According to r2SCAN meta-GGA, monoclinic SbCuTe2 (P21/m) has a mean bond length between the Sb site and its 9 nearest neighbours of 3.327 Å.